Simulation summary

Compound & Case & Method & Remark & Result \\
\hline
amorphous In-Ga-Zn-O (In:Ga:Zn = 2:1:1) & O atom (of a hydroxyl; neighbours Zn at 1.92 Å (which has 4 O), In at 2.28 Å (6 O), In at 2.33 Å (5 O); H at 0.991 Å; 0.99 Å from the defect) at interstitial H (charge -1; as a hydroxyl; nearest metals Zn at 2.4 Å, Zn at 2.5 Å, In at 2.6 Å, In at 2.8 Å and In at 3.0 Å) & LAK on r²SCAN geometries & such values missed their lab check; a learned potential made the glass; metals trap two of the electrons, and in HSE06 such forms are almost never as stable as charge +1 & quadrupole coupling C_Q of ¹⁷O -4.48 MHz; field-gradient asymmetry η 0.68 \\
amorphous In-Ga-Zn-O (In:Ga:Zn = 3:1:1) & O atom (neighbours In at 2.08 Å (which has 5 O), In at 2.20 Å (5 O), In at 2.26 Å (6 O), Zn at 2.43 Å (5 O); 2.67 Å from the defect) at interstitial H (charge -1; as H on metal; nearest metals In at 1.8 Å, Zn at 1.9 Å, Ga at 2.7 Å, In at 2.9 Å and In at 3.3 Å) & HSE06 on r²SCAN geometries & such values missed their lab check; a learned potential made the glass; usually not the lowest form at this charge & quadrupole coupling C_Q of ¹⁷O -3.93 MHz; field-gradient asymmetry η 0.75 \\
a-InGaZnO4 (low density, 5.53 g/cc) & O atom (bonded to 2 Ga and 1 Zn; 2.57 Å from the defect) at an O vacancy holding one H (charge -1; as H on metal; the missing O was bonded to 1 Ga and 2 Zn; nearest metals Ga at 1.8 Å, Zn at 2.1 Å, Zn at 2.6 Å, In at 2.9 Å and Ga at 3.1 Å) & LAK on r²SCAN geometries & such values missed their lab check; a learned potential made the glass; the structure isn't a minimum in HSE06; it may ionize in a larger cell; metals trap two of the electrons, and in HSE06 such forms are almost never as stable as charge +1; includes a lasting rearrangement of the glass & quadrupole coupling C_Q of ¹⁷O 3.94 MHz \\
amorphous In-Ga-Zn-O (In:Ga:Zn = 1:3:6) & O atom (bonded to 2 Ga; 3.89 Å from the defect) at an O vacancy (charge +2; the missing O was bonded to 1 Ga and 2 Zn; nearest metals Ga at 1.8 Å, Zn at 2.6 Å, Zn at 3.0 Å, Zn at 3.3 Å and Zn at 3.5 Å) & LAK on r²SCAN geometries & such values missed their lab check; a learned potential made the glass; includes a lasting rearrangement of the glass & quadrupole coupling C_Q of ¹⁷O -4.90 MHz \\
amorphous In-Zn oxide (In:Zn = 1:5) & O atom (bonded to 2 In and 2 Zn; 3.46 Å from the defect) at an O vacancy (charge 0; the missing O was bonded to 4 Zn; nearest metals Zn at 1.7 Å, Zn at 1.9 Å, Zn at 2.1 Å, Zn at 2.8 Å and Zn at 2.9 Å) & LAK on r²SCAN geometries & such values missed their lab check; a learned potential made the glass; it may ionize in a larger cell & quadrupole coupling C_Q of ¹⁷O 1.85 MHz \\
amorphous In-Ga-Zn oxide (In:Ga:Zn = 2:1:2) & O atom (bonded to 2 In, 1 Ga and 1 Zn at 1.90 to 2.26 Å), defect-free, quenched sample 4 & HSE06 on r²SCAN geometries & such values missed their lab check; a learned potential made the glass & quadrupole coupling C_Q of ¹⁷O 1.03 MHz \\
amorphous gallium zinc oxide with an atomic Ga:Zn ratio of 1:2 & O atom (bonded to 1 Ga and 3 Zn; 3.16 Å from the defect) at interstitial H (charge -1; as H on metal; nearest metals Zn at 1.6 Å, Zn at 1.8 Å, Zn at 2.8 Å, Zn at 3.2 Å and Ga at 3.3 Å) & HSE06 on r²SCAN geometries & such values missed their lab check; a learned potential made the glass; usually not the lowest form at this charge; includes a lasting rearrangement of the glass & quadrupole coupling C_Q of ¹⁷O 1.73 MHz \\
amorphous In-Ga-Zn-O (In:Ga:Zn = 5:1:3) & O atom (bonded to 4 Zn at 1.92 to 2.03 Å), pristine, quenched model 4 & HSE06 on r²SCAN geometries & such values missed their lab check; a learned potential made the glass & quadrupole coupling C_Q of ¹⁷O 1.71 MHz \\
amorphous In-Zn oxide (In:Zn = 1:1) & O atom (bonded to 3 In and 1 Zn; 2.76 Å from the defect) at interstitial H (charge +1; as a hydroxyl; nearest metals In at 2.5 Å, In at 2.6 Å, In at 2.9 Å, In at 3.2 Å and Zn at 3.2 Å) & HSE06 on r²SCAN geometries & such values missed their lab check; a learned potential made the glass; includes a lasting rearrangement of the glass & quadrupole coupling C_Q of ¹⁷O 1.73 MHz \\
amorphous In-Ga-Zn-O (In:Ga:Zn = 1:1:2) & O atom (bonded to 1 Ga and 3 Zn at 1.87 to 2.23 Å), pristine, quenched model 1 & HSE06 on r²SCAN geometries & such values missed their lab check; a learned potential made the glass & quadrupole coupling C_Q of ¹⁷O -3.26 MHz \\
amorphous In-Ga-Zn-O (In:Ga:Zn = 4:2:3) & O atom (bonded to 2 In and 2 Ga; 3.48 Å from the defect) at an O vacancy holding one H (charge -1; as H on metal; the missing O was bonded to 3 In and 1 Zn; nearest metals In at 2.2 Å, In at 2.2 Å, Zn at 2.3 Å, In at 2.3 Å and Ga at 3.2 Å) & LAK on r²SCAN geometries & such values missed their lab check; a learned potential made the glass; it may ionize in a larger cell; metals trap two of the electrons, and in HSE06 such forms are almost never as stable as charge +1 & quadrupole coupling C_Q of ¹⁷O 3.31 MHz \\
amorphous indium gallium oxide with an atomic In:Ga ratio of 2:1 & O atom (bonded to 2 In and 2 Ga; 2.93 Å from the defect) at an O vacancy (charge +2; the missing O was bonded to 2 In and 2 Ga; nearest metals Ga at 2.2 Å, In at 2.6 Å, In at 2.7 Å, Ga at 2.7 Å and Ga at 3.4 Å) & HSE06 on r²SCAN geometries & such values missed their lab check; a learned potential made the glass & quadrupole coupling C_Q of ¹⁷O -3.05 MHz \\
amorphous In-Ga-Zn-O (In:Ga:Zn = 3:2:1) & O atom (neighbours Ga at 1.92 Å (which has 4 O), In at 2.16 Å (5 O), In at 2.17 Å (6 O), In at 2.31 Å (5 O); 1.73 Å from the defect) at an O vacancy holding one H (charge -1; as H on metal; the missing O was bonded to 2 In and 2 Ga; nearest metals In at 2.0 Å, In at 2.3 Å, Ga at 2.3 Å, Ga at 2.3 Å and In at 2.9 Å) & LAK on r²SCAN geometries & such values missed their lab check; a learned potential made the glass; it may ionize in a larger cell; metals trap two of the electrons, and in HSE06 such forms are almost never as stable as charge +1 & quadrupole coupling C_Q of ¹⁷O 2.50 MHz; field-gradient asymmetry η 0.48 \\
amorphous In-Ga-Zn-O (In:Ga:Zn = 5:1:6) & O atom (bonded to 2 In, 1 Ga and 1 Zn at 1.84 to 2.27 Å), pristine, quenched model 3 & LAK on r²SCAN geometries & such values missed their lab check; a learned potential made the glass & quadrupole coupling C_Q of ¹⁷O 2.39 MHz \\
amorphous indium gallium oxide with an atomic In:Ga ratio of 1:2 & O atom (bonded to 1 In and 2 Ga; 2.15 Å from the defect) at an O vacancy (charge +2; the missing O was bonded to 2 In and 2 Ga; nearest metals In at 2.1 Å, Ga at 2.4 Å, Ga at 2.5 Å, In at 2.5 Å and Ga at 3.6 Å) & r2SCAN & such values missed their lab check; a learned potential made the glass & quadrupole coupling C_Q of ¹⁷O 6.21 MHz; field-gradient asymmetry η 0.26 \\
amorphous In-Ga-Zn-O (In:Ga:Zn = 3:1:2) & O atom (bonded to 2 In and 1 Ga; 2.88 Å from the defect) at interstitial H (charge -1; as H on metal; nearest metals Zn at 1.7 Å, In at 1.9 Å, Ga at 2.4 Å, Zn at 3.2 Å and In at 3.3 Å) & r2SCAN & such values missed their lab check; a learned potential made the glass; usually not the lowest form at this charge & quadrupole coupling C_Q of ¹⁷O 4.41 MHz; field-gradient asymmetry η 0.55 \\
amorphous gallium zinc oxide with an atomic Ga:Zn ratio of 1:5 & O atom (bonded to 1 Ga and 2 Zn at 1.84 to 1.95 Å), pristine, quenched model 1 & r²SCAN with semicore states & such values missed their lab check; a learned potential made the glass; the sign means little, as η is near 1 & quadrupole coupling C_Q of ¹⁷O 3.89 MHz \\
amorphous gallium zinc oxide with an atomic Ga:Zn ratio of 1:1 & O atom (bonded to 2 Ga and 1 Zn; 2.68 Å from the defect) at interstitial H (charge +1; as a hydroxyl; nearest metals Zn at 2.4 Å, Zn at 2.4 Å, Zn at 2.5 Å, Ga at 2.6 Å and Ga at 2.7 Å) & HSE06 on r²SCAN geometries & such values missed their lab check; a learned potential made the glass; includes a lasting rearrangement of the glass & quadrupole coupling C_Q of ¹⁷O 4.80 MHz \\
amorphous indium gallium oxide with an atomic In:Ga ratio of 3:1 & O atom (bonded to 3 In; to 3 In and 1 Ga without the defect; 2.68 Å from the defect) at an O vacancy (charge +2; the missing O was bonded to 4 In; nearest metals In at 2.4 Å, In at 2.5 Å, In at 2.6 Å, In at 3.1 Å and In at 3.2 Å) & LAK on r²SCAN geometries & such values missed their lab check; a learned potential made the glass; includes a lasting rearrangement of the glass & quadrupole coupling C_Q of ¹⁷O 3.03 MHz \\
In2O3 (amorphous) & O atom (bonded to 4 In at 2.08 to 2.18 Å), pristine, quenched model 1 & HSE06 on r²SCAN geometries & such values missed their lab check; a learned potential made the glass & quadrupole coupling C_Q of ¹⁷O -2.14 MHz \\
amorphous In-Ga-Zn oxide (In:Ga:Zn = 4:1:1) & O atom (bonded to 4 In; 3.36 Å from the defect) at an O vacancy holding one H (charge +1; as H on metal; the missing O was bonded to 3 In and 1 Ga; nearest metals In at 2.2 Å, In at 2.2 Å, In at 2.3 Å, Ga at 2.4 Å and In at 3.1 Å) & LAK on r²SCAN geometries & such values missed their lab check; a learned potential made the glass & quadrupole coupling C_Q of ¹⁷O 3.20 MHz \\
amorphous In-Ga-Zn oxide (In:Ga:Zn = 1:2:1) & O atom (bonded to 3 In and 1 Ga; 2.86 Å from the defect) at an O vacancy holding one H (charge -1; as H on metal; the missing O was bonded to 3 Ga; nearest metals In at 1.6 Å, Zn at 1.7 Å, In at 2.6 Å, Ga at 2.7 Å and Zn at 3.9 Å) & LAK on r²SCAN geometries & such values missed their lab check; a learned potential made the glass; metals trap two of the electrons, and in HSE06 such forms are almost never as stable as charge +1; the sign means little, as η is near 1 & quadrupole coupling C_Q of ¹⁷O 2.34 MHz \\
amorphous In-Ga-Zn-O (In:Ga:Zn = 10:1:1) & O atom (neighbours In at 2.17 Å (which has 5 O), In at 2.18 Å (7 O), In at 2.23 Å (5 O), In at 2.32 Å (6 O); 2.79 Å from the defect) at an O vacancy holding one H (charge +1; as H on metal; the missing O was bonded to 3 In; nearest metals In at 2.1 Å, In at 2.2 Å, In at 2.3 Å, In at 3.5 Å and In at 3.8 Å) & r2SCAN & such values missed their lab check; a learned potential made the glass & quadrupole coupling C_Q of ¹⁷O -2.06 MHz; field-gradient asymmetry η 0.63 \\